Calculated properties

At the LAK on r²SCAN geometries level, an O atom (bonded to 1 In, 1 Ga and 1 Zn; 3.62 Å from the defect) at an O vacancy holding one H (charge -1; as H on metal; the missing O was bonded to 1 In and 2 Zn; nearest metals Zn at 1.6 Å, Zn at 1.8 Å, In at 1.8 Å, In at 2.8 Å and Zn at 2.8 Å) in amorphous phase of In-Ga-Zn-O with 1:1:4 cation stoichiometry (remark: such values missed their lab check; a learned potential made the glass; metals trap two of the electrons, and in HSE06 such forms are almost never as stable as charge +1; the sign means little, as η is near 1) shows a quadrupole coupling C_Q of ¹⁷O of 4.14 MHz.

At the r²SCAN+rVV10//rev-vdW-DF2 level, the reaction SiH3Cl* → SiH3* + Cl* on Si-terminated tetragonal MoSi2(112) precovered with 3.6 (Cp) per nm² (1.65 nm² cell) (remark: the same calculation in rev-vdW-DF2 missed its lab check on clean surfaces' barriers; the layer rearranges into a higher form than its reference, and a lower one may exist; the barrier may be too high, as the path starts above the reactants' lowest state; the search may have missed a lower arrangement of the layer) shows a reverse activation barrier from the separately adsorbed products of 1.81 eV.

At the RPBE on rescaled r²SCAN geometries level, cleavage through a sheet of interstitial F in the (100) plane of Mo (Im-3m) (2.52 F per nm² or 1 per 4 primitive cells of the plane, neutral cell, cut between atomic planes 1.58 Å apart) (remark: not checked against measurements; may be of another magnetic state) shows a change in the rigid work of separation per F atom (from the pure crystal's) of -5.54 eV, a peak traction (in rigid separation, estimated at r2SCAN's peak opening) of 25.6 GPa and a relative change in the peak traction (from the pure crystal's, estimated at r2SCAN's peak opening) of -31.0 %.

According to r²SCAN, an O atom (neighbours Ga at 1.82 Å (which has 4 O), Ga at 1.82 Å (4 O), Zn at 2.39 Å (5 O); 2.96 Å from the defect) at interstitial H (charge -1; as H on metal; nearest metals Ga at 1.5 Å, Ga at 2.5 Å, Ga at 2.8 Å, Ga at 3.0 Å and Ga at 3.1 Å) in amorphous Ga-Zn oxide (Ga:Zn = 2:1) (remark: not checked against measurements; a learned potential made the glass; usually not the lowest form at this charge; without the cell's charged background, about 0.2 eV higher per unit of positive charge; with the core hole its sign may differ) has an initial-state O 1s binding-energy shift (relative to its element's mean in the defect-free film) of -0.54 eV and an initial-state O 1s binding-energy shift (relative to the same atom without the defect) of 0.22 eV.

At the binary-encounter-Bethe (BEB) theory on G0W0 levels//ωB97X-D3(BJ) level, gaseous Zr(OMe)4(OH2) (name: aquatetramethoxozirconium) (remark: not checked against measurements) shows a total electron-impact ionization cross section at 10 eV of 0.0323 Å², a total electron-impact ionization cross section at 12 eV of 1.18 Å², a total electron-impact ionization cross section at 15 eV of 3.40 Å², a total electron-impact ionization cross section at 20 eV of 9.09 Å², a total electron-impact ionization cross section at 30 eV of 17.4 Å² and a total electron-impact ionization cross section at 50 eV of 24.9 Å².

According to rev-vdW-DF2, the surface reaction SiH₃CH₃* → SiH₂CH₃* + H* on silicon-terminated Mo₃Si(110) precovered with 7.4 CH₃/nm² (surface cell area 1.35 nm²) (remark: this method missed its lab check on clean surfaces' barriers; the layer rearranges into a lower form than its reference; the layer has a lower arrangement that the search missed; the layer rearranges into a higher form than its reference, and a lower one may exist) has a reverse activation barrier from the separately adsorbed products of 0.65 eV.

According to binary-encounter-Bethe (BEB) theory on G0W0 levels//ωB97X-D3(BJ), gaseous LaCl2(NEt2) (name: dichloro(diethylamido)lanthanum) (remark: not checked against measurements) has a total electron-impact ionization cross section at 10 eV of 0.266 Å², a total electron-impact ionization cross section at 12 eV of 1.47 Å², a total electron-impact ionization cross section at 15 eV of 5.01 Å², a total electron-impact ionization cross section at 20 eV of 11.1 Å², a total electron-impact ionization cross section at 30 eV of 19.5 Å² and a total electron-impact ionization cross section at 50 eV of 26.0 Å².

At the r²SCAN on HSE06 geometries level, a Li-for-Al substitution adjacent to a Be-for-Al substitution in wurtzite AlN (P6₃mc) (charge -1, spin 1, about C1 symmetry, nucleus: Al with 4 N at 1.88 to 1.89 Å, 1.89 Å from the atom with the most spin) shows a quadrupole coupling eQVzz/h of ²⁷Al of -2.64 MHz and a net spin on the atom (in its Voronoi cell) of -0.001 electrons.

At the r²SCAN-D4//ωB97X-D3(BJ) level, the gas-phase ion-pair formation e⁻ + Ti(vinyl)(NMe2)3 → Ti(vinyl)(NMe2)2⁺ + NMe2⁻ + e⁻ (remark: not checked against measurements) shows a thermochemical threshold energy at 0 K of 8.54 eV.

According to rev-vdW-DF2, the band of the rock of SH2 bonded to Zn (mixed with the wag of SH2 bonded to Zn; 2 modes per cell) at the reacting site after the step S-H* + SiMe3(NMe2) → S-SiMe3* + HNMe2 on zinc-blende ZnS(110), with one H2S for each top Zn, a third of them split into SH and H (1.2 nm² cell) (remark: the product may have lower forms) has a harmonic wavenumber (intensity-weighted mean) of 617 cm-1.

At the HISS level, a H interstitial adjacent to a Ti-for-Hf substitution in monoclinic HfO₂ (overall spin moment 0 μB when the defect charge is +1, 1 μB when it is 0, metastable arrangement when it is +1) (remark: such values missed their lab check) shows an emission width at 0 K (electron capture at charge +1) of 0.62 eV.

At the harmonic transition-state theory on RPBE//rev-vdW-DF2 level, the elementary step HfBr₄* + H* → HfBr₃* + HBr* on Hf/N-terminated HfN(100) (remark: freeing the products takes more than this barrier; a reactant or product has no intact minimum) shows a log10 of the forward rate constant in s⁻¹ (200 °C, per site at unit coverages) of -20.8, a log10 of the forward rate constant in s⁻¹ (300 °C, per site at unit coverages) of -14.7 and a log10 of the forward rate constant in s⁻¹ (400 °C, per site at unit coverages) of -10.5.